VPO5 (space group No. 129), freestanding sheet, 1 layer | TASK | ionization potential: 8.1 eV
(110) SrScCuSSe2 surface (space group No. 63), 3.7 Å film | r²SCAN | ionization potential: 4.9 eV
(100) InGaWO6 surface (space group No. 113), 9.4 Å film | vdW-DF-cx | ionization potential: 7.5 eV
CaOBr, Te_Br in a sheet, 1 in 8 | HSE (remark: doubtful) | ionization potential: 6.6 eV
BaSrNCl (space group R3m), (11-20) surface, 15.7 Å film | r²SCAN | ionization potential: 2.4 eV
HgZnS2, (11-20) surface slab, about 8 Å thick (on the ordered crystal's own axes), with Se for the outermost S | HSE | ionization potential: 6.3 eV
(100) MgAg2GeS4 surface (space group No. 82), 11.3 Å film | vdW-DF3-opt2 | ionization potential: 6.2 eV
(110) LiCaCoH6 surface (space group No. 216), 7.1 Å film | r²SCAN | ionization potential: 5.2 eV
Pb2SeTe (space group C2/m), (010) surface, 17.8 Å film | r²SCAN | ionization potential: 4.9 eV
(11-20) KLuO2 surface (space group No. 194), 6.7 Å film | HISS+SOC | ionization potential: 4.5 eV
(010) Na2TlAs surface (space group No. 11), 11.3 Å film | LDA | ionization potential: 3.4 eV
(010) CdZn4Se2Te3 surface (space group No. 8), 6.3 Å film | HISS | ionization potential: 6.2 eV
LiCl, (110) surface slab, about 12 Å thick | GGA-PBEsol | ionization potential: 5.9 eV
(11-20) SrAuP surface (space group No. 194), 6.5 Å film | sX-LDA | ionization potential: 4.2 eV
HfSHBr (space group No. 160), freestanding sheet, 1 layer | MS1 (remark: doubtful) | ionization potential: 6.9 eV
CuC4N2H4Cl2 (space group No. 12), freestanding sheet, 2 layers | r2SCAN+D3(BJ)-ATM | ionization potential: 5.9 eV